Calculated properties

formula; case; theory; remark; adsorption energy difference from the bare surface (positive if weaker) [eV]
HI on ruthenium(0001) with a Me-amd precoverage of 3.1 per nm²; 1.59 nm² cell, Me-amd: N,N'-dimethylacetamidinate; rev-vdW-DF2; "this method missed its lab check on clean surfaces; an adsorbed state may be short-lived; the clean surface's cell may differ in width; it binds differently on the clean surface"; 0.48